Computed values

* orthorhombic Sr2AuAl3 (space group Fmmm, orthorhombic): DFT-r2SCAN lightness in the CIE L*a*b* color space 78, a* value 7, b* (CIELAB color) 31, CIELAB chroma C* 32
* orthorhombic NiPTe (space group Pmn2_1, orthorhombic): DFT-r2SCAN lightness in the CIE L*a*b* color space 79, a* value 1, b* (CIELAB color) 0.00, CIELAB chroma C* 1
* monoclinic Hf2CuGe2 (space group C2/m, monoclinic): DFT-r2SCAN lightness in the CIE L*a*b* color space 75, a* value -1, b* (CIELAB color) 2, CIELAB chroma C* 2
* hexagonal Nb2Fe3Zn (space group P6_3/mmc, hexagonal): DFT-r2SCAN lightness in the CIE L*a*b* color space 81, a* value 1, b* (CIELAB color) 0.00, CIELAB chroma C* 1
* Sc8Ru2Sn (space group Imm2): DFT-r2SCAN lightness in the CIE L*a*b* color space 75, a* value 0.00, b* (CIELAB color) -2, CIELAB chroma C* 2
* orthorhombic La3Rh2Cu2Si4 (space group Immm, orthorhombic): DFT-r2SCAN lightness in the CIE L*a*b* color space 72, a* value 1, b* (CIELAB color) 1, CIELAB chroma C* 2
* orthorhombic Sr3Ge4 (space group Immm, orthorhombic): DFT-r2SCAN lightness in the CIE L*a*b* color space 65, a* value 0.00, b* (CIELAB color) -12, CIELAB chroma C* 12
* tetragonal Ba2PdIn4Ga3 (space group P-4m2, tetragonal): DFT-r2SCAN lightness in the CIE L*a*b* color space 82, a* value 1, b* (CIELAB color) 1, CIELAB chroma C* 1
* monoclinic Mg3Hf2NbN6 (space group C2/m, monoclinic): DFT-r2SCAN lightness in the CIE L*a*b* color space 52, a* value 1, b* (CIELAB color) -15, CIELAB chroma C* 15
* monoclinic CaIrZnIn (space group C2/m, monoclinic): DFT-r2SCAN lightness in the CIE L*a*b* color space 80, a* value -3, b* (CIELAB color) 5, CIELAB chroma C* 5
* tetragonal Ti2RuCu (space group P4/mmm, tetragonal): DFT-r2SCAN lightness in the CIE L*a*b* color space 77, a* value -2, b* (CIELAB color) 3, CIELAB chroma C* 3
* monoclinic Y4Pd2In5 (space group P2/m, monoclinic): DFT-r2SCAN lightness in the CIE L*a*b* color space 78, a* value 0.00, b* (CIELAB color) 5, CIELAB chroma C* 5
* orthorhombic SrNi2In5 (space group Immm, orthorhombic): DFT-r2SCAN lightness in the CIE L*a*b* color space 78, a* value 4, b* (CIELAB color) -2, CIELAB chroma C* 5
* WMo2 (space group Cmcm): DFT-r2SCAN lightness in the CIE L*a*b* color space 80, a* value 2, b* (CIELAB color) -1, CIELAB chroma C* 2
* LaNi6Al6 (space group Immm): DFT-r2SCAN lightness in the CIE L*a*b* color space 77, a* value 4, b* (CIELAB color) 4, CIELAB chroma C* 6
* Sc2TaCo3 (space group Cmmm): DFT-r2SCAN lightness in the CIE L*a*b* color space 75, a* value -1, b* (CIELAB color) -4, CIELAB chroma C* 4
* rhombohedral CaYbAsCl (space group R3m, rhombohedral): r²SCAN+rVV10 lightness in the CIE L*a*b* color space 55, a* value -3, b* (CIELAB color) -3, CIELAB chroma C* 4
* tetragonal BaAgAlSn2 (space group I-4m2, tetragonal): DFT-r2SCAN lightness in the CIE L*a*b* color space 80, a* value 0.00, b* (CIELAB color) 0.00, CIELAB chroma C* 0.00
* cubic Pd3CdH (space group Pm-3m, cubic): DFT-r2SCAN lightness in the CIE L*a*b* color space 79, a* value -3, b* (CIELAB color) -2, CIELAB chroma C* 4
* tetragonal CaPtZnGe2 (space group I-4m2, tetragonal): DFT-r2SCAN lightness in the CIE L*a*b* color space 71, a* value 3, b* (CIELAB color) -7, CIELAB chroma C* 8
* orthorhombic Ba4Pd3Ge (space group Pmm2, orthorhombic): DFT-r2SCAN lightness in the CIE L*a*b* color space 71, a* value -1, b* (CIELAB color) 2, CIELAB chroma C* 2
* tetragonal ZrPd7Ga2 (space group I4/mmm, tetragonal): DFT-r2SCAN lightness in the CIE L*a*b* color space 82, a* value -1, b* (CIELAB color) 2, CIELAB chroma C* 3
* RuIrGe2 (space group Pmc21): DFT-r2SCAN lightness in the CIE L*a*b* color space 73, a* value 0.00, b* (CIELAB color) -2, CIELAB chroma C* 2
* orthorhombic Cu9Ag (space group Pmmm, orthorhombic): DFT-r2SCAN lightness in the CIE L*a*b* color space 85, a* value 1, b* (CIELAB color) 8, CIELAB chroma C* 8
* CaScHfPt2 (space group I-4m2): DFT-r2SCAN lightness in the CIE L*a*b* color space 72, a* value -4, b* (CIELAB color) 7, CIELAB chroma C* 8
* orthorhombic Au5GaAl (space group Imma, orthorhombic): DFT-r2SCAN lightness in the CIE L*a*b* color space 91, a* value 0.00, b* (CIELAB color) 7, CIELAB chroma C* 7
* tetragonal Er2Cu2In (space group P4/mbm, tetragonal): DFT-r2SCAN lightness in the CIE L*a*b* color space 76, a* value 8, b* (CIELAB color) 3, CIELAB chroma C* 9
* hexagonal ErHg3 (space group P6_3/mmc, hexagonal): DFT-r2SCAN lightness in the CIE L*a*b* color space 86, a* value 3, b* (CIELAB color) 6, CIELAB chroma C* 6
* cubic HfPdZn2 (space group F-43m, cubic): DFT-r2SCAN lightness in the CIE L*a*b* color space 73, a* value 10, b* (CIELAB color) 8, CIELAB chroma C* 13
* TiTaMo (space group C2/m): DFT-r2SCAN lightness in the CIE L*a*b* color space 79, a* value 2, b* (CIELAB color) 3, CIELAB chroma C* 3
* trigonal Ti4Au2CN (space group P-3m1, trigonal): DFT-r2SCAN lightness in the CIE L*a*b* color space 76, a* value -1, b* (CIELAB color) 2, CIELAB chroma C* 2
* CaPtGe2Si (space group I4mm): DFT-r2SCAN lightness in the CIE L*a*b* color space 74, a* value 6, b* (CIELAB color) -2, CIELAB chroma C* 6